Simulation summary

PBEsol on HSE06 geometries run on diamond cubic Si (space group Fd-3m), Sc on Si's site, charge 0, spin 1/2, about Cs symmetry, nucleus: Si with 4 Si at 2.35 to 2.36 Å, 7.17 Å from the atom with the most spin, mean of 2 alike (remark: sensitive to the k-mesh; the isotropic part lacks core polarization) finished: ²⁹Si Fermi contact term = -2.46 MHz, ²⁹Si anisotropic hyperfine parameter b (with A∥ = a + 2b) = -1.34 MHz